Calculated properties

Task: estimate the G0W0@r²SCAN (with r²SCAN's spin-orbit coupling added) result for MgNaSb in P4/nmm, No. 129.
Answer: calculated smallest direct gap from G0W0 with spin-orbit coupling 2.01 eV and calculated minimum direct gap minus fundamental gap from G0W0 with spin-orbit coupling 0.13 eV

Task: estimate the r2SCAN result for Zn15Mg16BaTe32 in I-42m, No. 121.
Answer: total magnetic moment per atom 0.0 Bohr magnetons per atom

Task: estimate the r2SCAN result for MgAl2As2 in P63/mmc.
Answer: calculated VBM–CBM gap 0.0 eV

Q: What does r2SCAN give for CrGaB in Cmcm?
A: The crystallographic density Dx is 7.17 g/cc, the decomposition energy (negative if stable) is 140 meV/atom, the cohesive energy (E_coh) is 4.32 eV atom⁻¹ and the electronic density of states at the Fermi level N(EF) is 0.29 per eV per atom.

Task: estimate the r²SCANh result for Sr2MnGe3P6O24 in P-1, No. 2.
Answer: crystallographic density Dx 3.99 g/cc and decomposition energy (negative if stable) 27 meV/atom

Q: What does r2SCAN give for Ir5Al4Si2 in P-3m1?
A: The shear modulus is 108 GPa and the Young's modulus of elasticity is 280 GPa.

Q: What does r2SCAN give for PtReHf2 in Fm-3m, No. 225?
A: The formation energy from the elements is -0.7 eV atom⁻¹.

Task: estimate the r²SCAN+rVV10 result for CuRh4MnBa4 in P2/m, No. 10.
Answer: largest atom-resolved magnetic moment 3.80 Bohr magnetons, spontaneous magnetization 0.02 T, abs((N_↑ − N_↓)/(N_↑ + N_↓)) at EF 9 % and magnetic energy difference ΔE = E_other − EFM (lowest-energy other order) -85 meV per magnetic atom

Q: What does r²SCAN+rVV10 give for Ga3Li7C18 in P3m1, No. 156?
A: The crystallographic density Dx is 2.79 g/cc, the decomposition energy (negative if stable) is 22 meV/atom, the cohesive energy (E_coh) is 5.78 eV atom⁻¹ and the electronic density of states at the Fermi level N(EF) is 0.18 per eV per atom.

Task: estimate the r2SCAN result for a (013)-oriented surface of AlBaLiAs2 in Fddd, No. 70.
Answer: E_surf 0.5 J m⁻²

Task: estimate the PBEsol result for Ba3GeO in Cmcm.
Answer: total magnetic moment per atom 0.0 Bohr magnetons per atom

Task: estimate the r2SCAN result for a (110)-oriented surface of kagome-staircase nickel orthovanadate.
Answer: E_surf 1.1 J m⁻²

Q: What does r²SCAN+rVV10 give for RuPt2Sb2As2Te2 in Pbca?
A: The crystallographic density Dx is 10.05 g/cc, the decomposition energy (negative if stable) is 52 meV/atom and the cohesive energy (E_coh) is 4.40 eV atom⁻¹.

Q: What does r²SCAN+rVV10 give for SrPdO3 in Cmcm?
A: The V/N is 12 Å3/atom.

Q: What does r2SCAN give for Cu5MoRe3Te16 in P-42m?
A: The total magnetic moment per atom is 0.0 Bohr magnetons per atom.

Q: What does r²SCAN+rVV10 give for the (11-20) surface of LiPtSc6I12 in R-3?
A: The E_surf is 0.2 J m⁻².

Q: What does r2SCAN give for Co9LaGe4 in I4/mcm, No. 140?
A: The shear modulus is 52 GPa and the Young's modulus of elasticity is 141 GPa.

Q: What does HSE06 give for Ba2Al2SnGeN6 in P21?
A: The total magnetic moment per atom is 0.0 Bohr magnetons per atom.

Task: estimate the r2SCAN result for palmierite-type Nb2Ba3O8.
Answer: crystallographic density Dx 5.32 g/cc, decomposition energy (negative if stable) 24 meV/atom and cohesive energy (E_coh) 6.37 eV atom⁻¹

Task: estimate the r2SCAN result for CrMnPt2 in P4/mmm.
Answer: V/N 14 Å3/atom

Task: estimate the r²SCAN+rVV10 result for GaSiS in R-3m, No. 166.
Answer: formation energy from the elements -0.5 eV atom⁻¹

Q: What does r2SCAN give for In3Mg20Ba6 in Imm2, No. 44?
A: The V/N is 30 Å3/atom.

Q: What does r²SCAN+rVV10 give for Y10O21 in P-1, No. 2?
A: The V/N is 13 Å3/atom.

Q: What does r²SCAN+rVV10 give for Mg9Sb2AsN3 in Cmmm, No. 65?
A: The shear modulus is 73 GPa and the Young's modulus of elasticity is 172 GPa.